Computed values

formula & space group & system & method & remark & result \\
\hline
BaIn6AlGa & #99 & - & DFT (PBEsol) & - & DOS within ~0.4 eV of E_F 0.481 states/eV per atom; frequency of the highest optical mode at Γ in the computed cell 270.4 cm-1 \\
La4PdAg3 & Pmm2 & neutral La interstitial, 32-atom cell & DFT (r2SCAN) & - & DOS within ~0.4 eV of E_F 0.923 states/eV per atom \\
LaAl2Sn2 & #69 & - & mBEEF & - & DOS within ~0.4 eV of E_F 0.651 states/eV per atom \\
ZrCoGa2 & #63 & neutral Ga_Co, 32-atom simulation cell & DFT (r2SCAN) & - & DOS within ~0.4 eV of E_F 0.368 states/eV per atom \\
Sc6Ir5Pt & Cmmm & - & DFT (r2SCAN) & - & DOS within ~0.4 eV of E_F 0.329 states/eV per atom \\
ordered Sr0.5Ca0.5Bi3 & #123 & neutral V_Ca, 32-atom simulation cell & DFT (PBEsol) & doubtful & DOS within ~0.4 eV of E_F 0.517 states/eV per atom \\
CaYPt2 & #123 & neutral Ca_Y, 32-atom simulation cell & DFT (r2SCAN) & - & DOS within ~0.4 eV of E_F 0.387 states/eV per atom \\
ScTiNi4Al2 & #123 & Cd_Al (14-fold site), site fraction 1/8 & DFT (r2SCAN) & - & DOS within ~0.4 eV of E_F 0.642 states/eV per atom \\
Ni15Sn4Sb & P4/mmm & Bi substituting for Sn (site 1 of 2), 25% Bi & revTPSS & doubtful: the average over energy may be far from the value at the Fermi level itself, and can even change the other way & DOS within ~0.4 eV of E_F 0.668 states/eV per atom \\
Ti2PtPd & #65 & Cd_Pd, site fraction 1/8 & DFT-LDA & - & DOS within ~0.4 eV of E_F 1.105 states/eV per atom \\
TaMo3S6Se2 & #187 & P_S (site 3 of 3), site fraction 1/18 & r²SCAN+D3(BJ) & - & DOS within ~0.4 eV of E_F 0.273 states/eV per atom \\
TiCrIr6 & #187 & - & DFT (PBEsol) & - & DOS within ~0.4 eV of E_F 0.601 states/eV per atom \\
Nb15Rh & Pm-3m & Ta substituting for Nb (site 4 of 4), 1 in 30 & hybrid DFT (HSE06) & - & DOS within ~0.4 eV of E_F 0.960 states/eV per atom \\
TiAl3N4 & I4/mmm & - & BEEF-vdW & - & DOS within ~0.4 eV of E_F 0.285 states/eV per atom \\
MgY3Rh8 & #8 & neutral Rh_Y (next to 3 Mg, 12 Rh and 1 Y), 36-atom simulation cell & DFT (PBEsol) & - & DOS within ~0.4 eV of E_F 0.897 states/eV per atom \\
TiWRh3Co3 & P-4m2 & neutral W-on-Rh antisite (next to 4 Co, 4 Rh and 4 Ti), 32-atom cell & WC & - & DOS within ~0.4 eV of E_F 0.901 states/eV per atom \\
GaAl6P3As4 & #2 & neutral Ga_As (next to 4 Al and 2 Ga), 28-atom simulation cell & r²SCAN+SOC & - & DOS within ~0.4 eV of E_F 0.270 states/eV per atom \\
Ni2SnSb & #187 & neutral V_Ni, 32-atom simulation cell & r²SCAN+rVV10 & - & DOS within ~0.4 eV of E_F 0.466 states/eV per atom \\
RhPd4Zn5 & #123 & Al_Zn (site 1 of 3), site fraction 1/20 & HSE12s & - & DOS within ~0.4 eV of E_F 0.213 states/eV per atom \\
Mg2Mo3O8 & #186 & Mn_Mo, site fraction 1/6 & DFT (PBEsol) & doubtful: a label or description may not fit the structure that was computed & DOS within ~0.4 eV of E_F 0.071 states/eV per atom; spin polarization near the Fermi level -12.01 %; cell spin magnetic moment 1 μB; maximum local spin moment 1.190 μB \\
Sc3Cu7Zn2 & #12 & neutral V_Cu (7-fold site), 36-atom simulation cell & HISS & - & DOS within ~0.4 eV of E_F 0.473 states/eV per atom \\
La2Au3Zn6 & #157 & - & DFT (r2SCAN) & - & DOS within ~0.4 eV of E_F 0.558 states/eV per atom \\
Ca2Cu3ZnGe4 & #115 & neutral Cu_Ge (site 2 of 3), 30-atom simulation cell & hybrid DFT (HSE06) & - & DOS within ~0.4 eV of E_F 0.270 states/eV per atom \\
HfZrTa2Te8 & #164 & - & r²SCAN+rVV10 & - & DOS within ~0.4 eV of E_F 0.434 states/eV per atom \\
LuCo2Ge2 & #139 & Ta_Lu, site fraction 1/5 & hybrid DFT (HSE06) & - & DOS within ~0.4 eV of E_F 0.267 states/eV per atom \\
ZrFe3B2 & P6/mmm & - & hybrid DFT (HSE06) & - & DOS within ~0.4 eV of E_F 0.407 states/eV per atom; spin polarization near the Fermi level 12.86 %; maximum local spin moment 2.688 μB \\
As2PS6 & #162 & - & PBEsol+D3(BJ) & - & DOS within ~0.4 eV of E_F 0.312 states/eV per atom \\
NbVAl2 & #123 & Cr_V, 12.5% Cr-doped & DFT (r2SCAN) & - & DOS within ~0.4 eV of E_F 0.604 states/eV per atom; spin polarization near the Fermi level 6.56 %; cell spin magnetic moment 8.534 μB; maximum local spin moment 3.213 μB \\
Co7P4 & #187 & neutral Co_P (9-fold site), 33-atom simulation cell & DFT (r2SCAN) & - & DOS within ~0.4 eV of E_F 0.495 states/eV per atom; spin polarization near the Fermi level -29.77 %; cell spin magnetic moment 14.97 μB; maximum local spin moment 2.298 μB \\
PtInF6 & P-1 & neutral Li interstitial, 32-atom cell & DFT (r2SCAN) & - & DOS within ~0.4 eV of E_F 0.324 states/eV per atom \\
MgLaRu2Ge2 & P4mm & Cu substituting for Ru, 1 in 8 & DFT (r2SCAN) & - & DOS within ~0.4 eV of E_F 0.490 states/eV per atom \\
LaOs2B2 & #70 & Ga_B, site fraction 1/12 & SCAN+rVV10 & - & DOS within ~0.4 eV of E_F 0.435 states/eV per atom \\